| crystal | symmetry | system | method | remark | result |
|---|---|---|---|---|---|
| MgCrGaS4 | Imma, no. 74 | - | N12 | - | largest single-site spin moment (m_max) 2.795 μB |
| In2Ga2AlAs5 | I-4m2, no. 119 | Mg_{In} center, 1 in every 6 substituted | DFT-r2SCAN | - | unit-cell parameter a 4.099 Å; cell parameter along the c axis 29.55 Å; average of the 4 shortest interatomic distances from the doping site 2.579 Å; relative change in volume per atom -0.527 % |
| Y6RuRh5 | Cmmm | (010) surface, 7.2 Å film | DFT-r2SCAN | - | E_surf 1.47 J/m2 |
| BiIn2SbTe6 | - | atomically thin sheet | DFT (LDA) | doubtful | E_vac − E_CBM 4.98 eV |
| Ba4Sr3Ca2 (010) surface | C2/m, no. 12 | 13.3-Å-thick slab | vdW-DF3-opt2 | - | workfunction 2.70 eV |
| MgSc2Au4In | - | slab cut parallel to the (11-20) plane, thickness ≈ 12 Å, indexed as {110} in the underlying cubic cell, Al substituted for the outermost In | HSEsol | - | calculated band gap 0.00 eV |
| SrNi2Ge2 (101) surface | I4/mmm, no. 139 | 7.6-Å-thick slab | DFT-r2SCAN | - | mean distance to the closest neighbouring atom 2.428 Å; separation of the film's two opposite outermost atomic planes 6.476 Å; shortest interatomic distance 2.261 Å |
| Hg3ZnSe4 | I-42m, no. 121 | Al_{Hg} center (site 2 of 2), 1 in every 12 substituted | DFT-r2SCAN | - | unit-cell parameter a 6.055 Å; cell parameter along the c axis 11.99 Å; average of the 4 shortest interatomic distances from the doping site 2.433 Å; relative change in volume per atom -0.596 % |